DFT results

## AgCu2Sc3Se6 (space group P31m), temperature: 900, bands: hse06, carriers: electrons, doping: 19
phonons at Γ and the response to a field (r²SCAN) results
total (electronic + ionic) dielectric constant passed to AMSET: 21.0
effective energy of the polar optical phonons: 29 meV

## orthorhombic LaAsSe (space group Pnma), temperature: 600, bands: hse06, carriers: electrons, doping: 19
phonons at Γ and the response to a field (r²SCAN+rVV10) results
total (electronic + ionic) dielectric constant passed to AMSET: 17.8
effective energy of the polar optical phonons: 22 meV

## triclinic NbRe₅Te₈ (space group P1), temperature: 600, bands: hse06, carriers: holes, doping: 19
phonons at Γ and the response to a field (r²SCAN+rVV10) results
total (electronic + ionic) dielectric constant passed to AMSET: 16.5
effective energy of the polar optical phonons: 20 meV

## tetragonal MgHg₂CdSe₄ (space group I-42m)
phonons at Γ and the response to a field (r²SCAN+rVV10) results
total (electronic + ionic) dielectric constant passed to AMSET: 15.1
effective energy of the polar optical phonons: 14 meV

## kesterite Cu2ZnGeS4 (space group I-4)
phonons at Γ and the response to a field (r²SCAN) results
total (electronic + ionic) dielectric constant passed to AMSET: 10.4
effective energy of the polar optical phonons: 39 meV

## orthorhombic ordered Mg₀.₂₅Cd₀.₇₅Sb₂ (space group C222), temperature: 600, bands: hse06, carriers: holes, doping: 19
phonons at Γ and the response to a field (r²SCAN+rVV10) results
total (electronic + ionic) dielectric constant passed to AMSET: 23.0
effective energy of the polar optical phonons: 11 meV

## Ag2ZnTiTe4 (space group I-42m), temperature: 600, bands: hse06, carriers: holes, doping: 19
phonons at Γ and the response to a field (r²SCAN) results
total (electronic + ionic) dielectric constant passed to AMSET: 14.8
effective energy of the polar optical phonons: 17 meV

## orthorhombic ordered GeSe₀.₅S₀.₅ (space group Pmc2₁), temperature: 600, carriers: holes, doping: 19
phonons at Γ and the response to a field (r²SCAN+rVV10) results
total (electronic + ionic) dielectric constant passed to AMSET: 19.4
effective energy of the polar optical phonons: 28 meV